DFT results

compound & symmetry & case & theory & result \\
\hline
RbHg2AuCl8 & P-1 & 197Au Mössbauer spectrum & r²SCAN+rVV10 & quadrupole splitting ΔEQ of Au -0.84 mm/s; electric field gradient Vzz at Au -7.86 ×10²¹ V/m²; η of the EFG at Au 0.26 \\
AuC₄Zr₆ & No. 63 & Mössbauer signal from 197Au nuclei & DFT (r2SCAN) & quadrupole splitting ΔEQ of Au 3.27 mm/s; electric field gradient Vzz at Au 27.3 ×10²¹ V/m²; η of the EFG at Au 0.91 \\
AuPt₂Y₅ & No. 140 & Mössbauer signal from 197Au nuclei & DFT (r2SCAN) & quadrupole splitting ΔEQ of Au 0.72 mm/s; electric field gradient Vzz at Au 6.77 ×10²¹ V/m²; η of the EFG at Au 0.00 \\
YRuIrSi2 & I-4m2 & 193Ir Mössbauer spectrum & DFT (r2SCAN) & quadrupole splitting ΔEQ of Ir 1.65 mm/s; electric field gradient Vzz at Ir 10.7 ×10²¹ V/m²; η of the EFG at Ir 0.00 \\
AuNbPd₄ & No. 12 & Mössbauer signal from 197Au nuclei & DFT (r2SCAN) & quadrupole splitting ΔEQ of Au 1.77 mm/s; electric field gradient Vzz at Au 16.2 ×10²¹ V/m²; η of the EFG at Au 0.44 \\
rubidium tetrachloroaurate & No. 15 & Mössbauer signal from 197Au nuclei & r²SCAN+rVV10 & quadrupole splitting ΔEQ of Au 0.39 mm/s; electric field gradient Vzz at Au 3.53 ×10²¹ V/m²; η of the EFG at Au 0.57 \\
Au₄Hf₂Sn₄Zr & No. 121 & Mössbauer signal from 197Au nuclei & DFT (r2SCAN) & quadrupole splitting ΔEQ of Au 0.57 mm/s; electric field gradient Vzz at Au 5.28 ×10²¹ V/m²; η of the EFG at Au 0.25 \\
CrIrNi₁₄ & No. 38 & Mössbauer signal from 193Ir nuclei & DFT (r2SCAN) & quadrupole splitting ΔEQ of Ir 1.68 mm/s; electric field gradient Vzz at Ir 10.8 ×10²¹ V/m²; η of the EFG at Ir 0.18 \\
Ca₂Ir₃Ta & No. 194 & Mössbauer signal from 193Ir nuclei & DFT (r2SCAN) & quadrupole splitting ΔEQ of Ir 5.61 mm/s; electric field gradient Vzz at Ir 36.0 ×10²¹ V/m²; η of the EFG at Ir 0.25 \\
AsAuLa₄Se₂ & No. 10 & Mössbauer signal from 197Au nuclei & r²SCAN+rVV10 & quadrupole splitting ΔEQ of Au -1.44 mm/s; electric field gradient Vzz at Au -11.9 ×10²¹ V/m²; η of the EFG at Au 0.94 \\
Au₂HfPd₆ & No. 136 & Mössbauer signal from 197Au nuclei & DFT (r2SCAN) & quadrupole splitting ΔEQ of Au -1.11 mm/s; electric field gradient Vzz at Au -10.4 ×10²¹ V/m²; η of the EFG at Au 0.01 \\
Au₂Ga₂PtSn₂ & No. 12 & Mössbauer signal from 197Au nuclei & DFT (r2SCAN) & quadrupole splitting ΔEQ of Au -1.13 mm/s; electric field gradient Vzz at Au -9.95 ×10²¹ V/m²; η of the EFG at Au 0.68 \\